DFT results

| Formula | System | Theory | Remark | Result |
|---|---|---|---|---|
| wurtzite GaN alloyed with Mg and Ta at 4.17% and 2.08% of the cation sites, respectively | unstressed, disorder represented by a single Ga₄₅Mg₂TaN₄₈ quasirandom cell | r2SCAN | not checked against measurements | lattice parameter a 3.198 Å; unit-cell parameter c 5.194 Å |
| gaseous Ti(OEt)⁻ | anion of: ethoxotitanium | ωB97M-V//ωB97X-D3(BJ) | - | ground state multiplicity M 3 |
| second transition state in the aqueous oxidation of the Si-Si bond of SiF-Si under the dimer of a nine-atom cage cut from Si(100) and capped with H (a cluster model of silicon) by HO2⁻ | 3 further explicit waters, etchant at 1 mol/L, multistep oxidation; at this point: Si-O forms, Si-Si breaks and O-O breaks | ωB97M-V/SMD//B3LYP-D4 | - | Wiberg bond index (WBI) for the Si-Si bond to the departing group 0.65; IAO atomic charge at the Si centre 0.86 e; IAO charge on the leaving Si 0.14 e |
| isolated system of one neutral chromium atom and one neutral tellurium atom | lowest electronic state found, relative to the separated-atom limit | scalar-relativistic ωB97M-V | not checked against measurements | pair potential V(r) at r = 0.7 Å 633.4 eV; pair potential V(r) at r = 0.8 Å 396.0 eV; pair potential V(r) at r = 0.9 Å 258.7 eV; pair potential V(r) at r = 1 Å 170.8 eV; pair potential V(r) at r = 1.1 Å 112.3 eV; pair potential V(r) at r = 1.2 Å 73.65 eV |